Computed values

r²SCAN+rVV10 gives N2H4 adsorbed on hydroxylated bixbyite Y2O3(111), with 3.1 bridging OH per nm² (coverage 0.52 per nm², intact) a min. d(N–Y), adsorbate N to surface Y of 2.65 angstrom, a N-H(ads)···O hydrogen bond length (shortest, H···O) of 1.95 angstrom, a largest Δr(N–H) upon adsorption of 0.017 angstrom and a maximum change in N–N bond length upon adsorption of 0.011 angstrom.